At the HISS level, a normal As-As bond with an extra Cl atom near the Al2O3/In0.5Ga0.5As(001) interface with As termination (1.2 Å below the upper Al2O3/As-terminated In0.5Ga0.5As(001) interface (interface 1), in the In0.5Ga0.5As) (remark: one site in one model; shallow levels aren't counted; the passivant doesn't stay bonded at the defect; includes a wider rearrangement of the stack) shows a stable charge state q at E_F = E_V (In0.5Ga0.5As) of 0.00 e and a stable charge state for the Fermi level at the In0.5Ga0.5As conduction band minimum of -1 e.